Calculated properties

orthorhombic KScHf2O6 [Amm2], P = 5 GPa by r2SCAN -> computed direct gap Eg,dir 4.181 eV